Calculated properties

ScZrRuCo (F-43m), on the lattice of ScZrRuIr by GGA-PBEsol => theoretical electronic band gap 0.00 eV
In5N2P2As (R3m), +2.4% biaxial strain in the (0001) plane by r2SCAN meta-GGA => perpendicular strain ε⊥ along the (0001) normal -1.447 %
MgHgS2 (Pmc21) by PET-OMat-S+D3(BJ) (machine-learned potential) => elastic-constant Debye temperature TD 203.7 K
rhombohedral TaLaSr2O6 (No. 148) by DD-RSH-CAM+SOC => theoretical electronic band gap 6.48 eV
rhombohedral Al4InSbAs4 (No. 160), +1% biaxial strain in the (11-20) plane, other dimensions held by HSE06 hybrid DFT => theoretical direct band gap 1.179 eV, elastic strain energy 2.521 meV atom⁻¹, avg. in-plane stress (+ = tension) 1.568 GPa
β-SrCN2 by r2SCAN meta-GGA => heat of formation -1.04 eV per atom [experiment: SrCN2 (phase not stated): formation enthalpy = -0.786 eV/atom (298 K)]
tetragonal LaGe2TaO8 (No. 82) by PET-MAD-S 1.6 (machine-learned potential) => GH 65.23 GPa, Hill-averaged Young's modulus 176.0 GPa, C11 337.8 GPa, C12 172.5 GPa, C13 132.1 GPa, C33 241.8 GPa
tetragonal ZnMnLa6N2 (No. 139), +2.4% biaxial strain in the (110) plane, other dimensions held by r2SCAN meta-GGA => theoretical electronic band gap 0.00 eV
tetragonal Ta2HfN (No. 129) by optB88-vdW => average DOS within approximately ±0.2 eV of the Fermi level 0.669 states/eV per atom
2H-NbS2 (P63/mmc), +3% uniaxial strain along [11-20] by r2SCAN+D3(BJ) => lowest zone-center optical phonon frequency (negative if imaginary) 33.79 cm^-1
WCo3Al2 (P4/mmm), -0.75% biaxial strain in the (001) plane by MS-PBEl => average DOS within approximately ±0.2 eV of the Fermi level 0.380 states/eV per atom, elastic strain energy 1.885 meV atom⁻¹, avg. in-plane stress (+ = tension) -3.252 GPa
trigonal SnHfSe2Te2 (No. 164) by rev-vdW-DF2 => lowest zone-center optical phonon frequency (negative if imaginary) 28.80 cm^-1
tetragonal ZnZrMg (No. 129), +2.4% biaxial strain in the (001) plane by HSE06 hybrid DFT => lowest zone-center optical phonon frequency (negative if imaginary) 90.48 cm^-1
cubic SnPtLuLi (No. 216) by MACE-MPA-0 (machine-learned potential) => K0 116 GPa
monoclinic CaK2Cl4 (No. 12) by r2SCAN meta-GGA (remark: doubtful) => direction-averaged hole mass mh (harmonic mean) 1.885 m_e
tetragonal BaPbO3 (I4/mcm), -2% biaxial strain in the (100) plane by GGA-PBEsol (remark: without LO-TO splitting) => top zone-centre optical mode 634 cm^-1